CaAg₂PdF₆ in No. 12; r2SCAN shifted to the HSE06 gap; onset of direct absorption at 1 per μm: 3.38 eV; calculated onset above band gap: 0.01 eV; onset of direct absorption at 10 per μm: 4.00 eV; direct absorption at 589 nm: 0.00 per μm; efficiency of an ideal solar cell 0.5 μm thick by direct absorption: 1.8 %
Co₅AlO₈ in No. 166; r2SCAN+U shifted to the HSE06 gap; onset of direct absorption at 1 per μm: 3.49 eV; calculated onset above band gap: 0.12 eV; onset of direct absorption at 10 per μm: 3.66 eV; direct absorption at 589 nm: 0.00 per μm; efficiency of an ideal solar cell 0.5 μm thick by direct absorption: 1.3 %
Ba₃PbF₈ in No. 139; r2SCAN shifted to the HSE06 gap; onset of direct absorption at 1 per μm: 7.16 eV; calculated onset above band gap: 0.25 eV; onset of direct absorption at 10 per μm: 7.19 eV; direct absorption at 589 nm: 0.00 per μm; efficiency of an ideal solar cell 0.5 μm thick by direct absorption: 0.0 %
RbTl₃Cl₄ in No. 65; r2SCAN+rVV10 shifted to the HSE06 gap; onset of direct absorption at 1 per μm: 3.47 eV; calculated onset above band gap: 0.06 eV; onset of direct absorption at 10 per μm: 4.36 eV; direct absorption at 589 nm: 0.00 per μm; efficiency of an ideal solar cell 0.5 μm thick by direct absorption: 1.3 %
Rb3MgNi2F9 in P-3m1; r2SCAN+U shifted to the HSE06 gap; onset of direct absorption at 1 per μm: 6.75 eV; calculated onset above band gap: 0.35 eV; onset of direct absorption at 10 per μm: 6.93 eV; direct absorption at 589 nm: 0.00 per μm; efficiency of an ideal solar cell 0.5 μm thick by direct absorption: 0.0 %
K2ZrF6 in Cmcm; r2SCAN shifted to the HSE06 gap; onset of direct absorption at 1 per μm: 8.32 eV; calculated onset above band gap: 0.08 eV; onset of direct absorption at 10 per μm: 8.89 eV; direct absorption at 589 nm: 0.00 per μm; efficiency of an ideal solar cell 0.5 μm thick by direct absorption: 0.0 %
K₃UCl₆ in No. 14; r2SCAN+U shifted to the HSE06 gap; onset of direct absorption at 1 per μm: 3.21 eV; calculated onset above band gap: 0.07 eV; onset of direct absorption at 10 per μm: 3.35 eV; direct absorption at 589 nm: 0.00 per μm; efficiency of an ideal solar cell 0.5 μm thick by direct absorption: 2.0 %
La₂O₂(CO₃) in No. 15; r2SCAN shifted to the HSE06 gap; onset of direct absorption at 1 per μm: 6.02 eV; calculated onset above band gap: 0.55 eV; onset of direct absorption at 10 per μm: 6.53 eV; direct absorption at 589 nm: 0.00 per μm; efficiency of an ideal solar cell 0.5 μm thick by direct absorption: 0.0 %
Li₂LaIrH₈ in No. 147; r2SCAN shifted to the HSE06 gap; onset of direct absorption at 1 per μm: 3.44 eV; calculated onset above band gap: 0.48 eV; onset of direct absorption at 10 per μm: 3.46 eV; direct absorption at 589 nm: 0.00 per μm; efficiency of an ideal solar cell 0.5 μm thick by direct absorption: 1.3 %
CsRbKH₃ in No. 11; r2SCAN+rVV10 shifted to the HSE06 gap; onset of direct absorption at 1 per μm: 3.85 eV; calculated onset above band gap: 0.04 eV; onset of direct absorption at 10 per μm: 4.51 eV; direct absorption at 589 nm: 0.00 per μm; efficiency of an ideal solar cell 0.5 μm thick by direct absorption: 0.2 %
K₂Fe₃(P₂O₇)₂·2H₂O in No. 14; r2SCAN+U shifted to the HSE06 gap; onset of direct absorption at 1 per μm: 5.48 eV; calculated onset above band gap: 1.61 eV; onset of direct absorption at 10 per μm: 7.18 eV; direct absorption at 589 nm: 0.00 per μm; efficiency of an ideal solar cell 0.5 μm thick by direct absorption: 0.0 %
NbO(PO₄) in No. 85; r2SCAN shifted to the HSE06 gap; onset of direct absorption at 1 per μm: 5.22 eV; calculated onset above band gap: 0.25 eV; onset of direct absorption at 10 per μm: 5.33 eV; direct absorption at 589 nm: 0.00 per μm; efficiency of an ideal solar cell 0.5 μm thick by direct absorption: 0.0 %
C₂₄H₁₆Cl₂CuN₂O₄ in No. 2; r2SCAN+rVV10 shifted to the HSE06 gap; onset of direct absorption at 1 per μm: 4.17 eV; calculated onset above band gap: 1.14 eV; onset of direct absorption at 10 per μm: 4.86 eV; direct absorption at 589 nm: 0.00 per μm; efficiency of an ideal solar cell 0.5 μm thick by direct absorption: 0.2 %
Ca2AlVO6 in P21/c; r2SCAN shifted to the HSE06 gap; onset of direct absorption at 1 per μm: 3.12 eV; calculated onset above band gap: 0.13 eV; onset of direct absorption at 10 per μm: 3.38 eV; direct absorption at 589 nm: 0.00 per μm; efficiency of an ideal solar cell 0.5 μm thick by direct absorption: 3.3 %
C₁₇H₁₄CoN₂O₄ in No. 2; r2SCAN+rVV10 shifted to the HSE06 gap; onset of direct absorption at 1 per μm: 3.23 eV; calculated onset above band gap: 0.01 eV; onset of direct absorption at 10 per μm: 4.58 eV; direct absorption at 589 nm: 0.00 per μm; efficiency of an ideal solar cell 0.5 μm thick by direct absorption: 2.5 %
CsFeInF₆ in No. 5; r2SCAN+U shifted to the HSE06 gap; onset of direct absorption at 1 per μm: 6.04 eV; calculated onset above band gap: 3.22 eV; onset of direct absorption at 10 per μm: 7.57 eV; direct absorption at 589 nm: 0.00 per μm; efficiency of an ideal solar cell 0.5 μm thick by direct absorption: 0.3 %
LuGaO₃ in No. 194; r2SCAN shifted to the HSE06 gap; onset of direct absorption at 1 per μm: 4.60 eV; calculated onset above band gap: 0.36 eV; onset of direct absorption at 10 per μm: 5.94 eV; direct absorption at 589 nm: 0.00 per μm; efficiency of an ideal solar cell 0.5 μm thick by direct absorption: 0.0 %
LiUCl₆ in No. 5; r2SCAN+rVV10 shifted to the HSE06 gap; onset of direct absorption at 1 per μm: 4.58 eV; calculated onset above band gap: 1.06 eV; onset of direct absorption at 10 per μm: 4.75 eV; direct absorption at 589 nm: 0.00 per μm; efficiency of an ideal solar cell 0.5 μm thick by direct absorption: 0.2 %
Na₂PSe₂S in No. 12; r2SCAN+rVV10 shifted to the HSE06 gap; onset of direct absorption at 1 per μm: 3.54 eV; calculated onset above band gap: 0.65 eV; onset of direct absorption at 10 per μm: 3.94 eV; direct absorption at 589 nm: 0.00 per μm; efficiency of an ideal solar cell 0.5 μm thick by direct absorption: 1.0 %
BaTiOF₄ in No. 57; r2SCAN shifted to the HSE06 gap; onset of direct absorption at 1 per μm: 5.19 eV; calculated onset above band gap: 0.00 eV; onset of direct absorption at 10 per μm: 5.19 eV; direct absorption at 589 nm: 0.00 per μm; efficiency of an ideal solar cell 0.5 μm thick by direct absorption: 0.0 %
SrPbHgO₂Cl₂ in No. 8; r2SCAN shifted to the HSE06 gap; onset of direct absorption at 1 per μm: 4.11 eV; calculated onset above band gap: 0.12 eV; onset of direct absorption at 10 per μm: 4.69 eV; direct absorption at 589 nm: 0.00 per μm; efficiency of an ideal solar cell 0.5 μm thick by direct absorption: 0.0 %
KTlCaCl₄ in No. 107; r2SCAN+rVV10 shifted to the HSE06 gap; onset of direct absorption at 1 per μm: 5.44 eV; calculated onset above band gap: 0.01 eV; onset of direct absorption at 10 per μm: 5.69 eV; direct absorption at 589 nm: 0.00 per μm; efficiency of an ideal solar cell 0.5 μm thick by direct absorption: 0.0 %
Rb2MgCdCl6 in R-3m; r2SCAN+rVV10 shifted to the HSE06 gap; onset of direct absorption at 1 per μm: 5.49 eV; calculated onset above band gap: 0.39 eV; onset of direct absorption at 10 per μm: 6.37 eV; direct absorption at 589 nm: 0.00 per μm; efficiency of an ideal solar cell 0.5 μm thick by direct absorption: 0.0 %
Li₆CrCl₈ in No. 139; r2SCAN+U shifted to the HSE06 gap; onset of direct absorption at 1 per μm: 3.06 eV; calculated onset above band gap: 0.13 eV; onset of direct absorption at 10 per μm: 6.87 eV; direct absorption at 589 nm: 0.00 per μm; efficiency of an ideal solar cell 0.5 μm thick by direct absorption: 2.1 %